Simulation summary

rutile vanadium(IV) oxide in P4<sub>2</sub>/mnm, (001) slab, t<sub>film</sub> = 5.7 Å
functional: DFT-PBE
density of states N(E) averaged over approximately E<sub>F</sub> ± 0.2 eV: 0.494 states/eV per atom
spin polarisation near the Fermi level: 99.21 %
maximum spin magnetic moment on a single atom: 1.122 Bohr magnetons

orthorhombic TiNiGeSi in Pmn2<sub>1</sub>
functional: BLYP
density of states N(E) averaged over approximately E<sub>F</sub> ± 0.2 eV: 0.335 states/eV per atom

cubic Li<sub>2</sub>AgAl in F-43m, (110) slab, t<sub>film</sub> = 4.4 Å
functional: DFT-PBEsol
density of states N(E) averaged over approximately E<sub>F</sub> ± 0.2 eV: 0.319 states/eV per atom

orthorhombic TaPt<sub>3</sub> in Pmmn, (100) slab, t<sub>film</sub> = 4.6 Å
functional: DFT-r2SCAN
density of states N(E) averaged over approximately E<sub>F</sub> ± 0.2 eV: 0.818 states/eV per atom

L10 CoPt, (110) slab, t<sub>film</sub> = 5.6 Å
functional: DFT-PBE
density of states N(E) averaged over approximately E<sub>F</sub> ± 0.2 eV: 1.620 states/eV per atom
spin polarisation near the Fermi level: -70.86 %
maximum spin magnetic moment on a single atom: 2.042 Bohr magnetons

CoFe, (110) film, thickness ~10 Å, Hf replacing the outermost Fe atoms
functional: DFT-PBEsol
density of states N(E) averaged over approximately E<sub>F</sub> ± 0.2 eV: 0.675 states/eV per atom
spin polarisation near the Fermi level: -14.42 %
maximum spin magnetic moment on a single atom: 2.740 Bohr magnetons

orthorhombic CuSeS in Pca2<sub>1</sub>, (100) slab, t<sub>film</sub> = 9.0 Å
functional: DFT-PBE
density of states N(E) averaged over approximately E<sub>F</sub> ± 0.2 eV: 0.677 states/eV per atom

orthorhombic Ti<sub>2</sub>NbCN<sub>2</sub> in Immm, (001) slab, t<sub>film</sub> = 4.6 Å
functional: DFT-PBEsol
density of states N(E) averaged over approximately E<sub>F</sub> ± 0.2 eV: 0.447 states/eV per atom